Computed values

Compound, Symmetry, Method, E_form [eV atom⁻¹]
Pb₃Sr, R3̄m, r²SCAN, -0.31
TlPF₆ (thallous hexafluorophosphate), Pa3̄, r2SCAN+rVV10, -2.74
Si₁₅C₁₆P, I4̄3m, r²SCAN, -0.25
In3S4, C2/m, r²SCAN, -0.71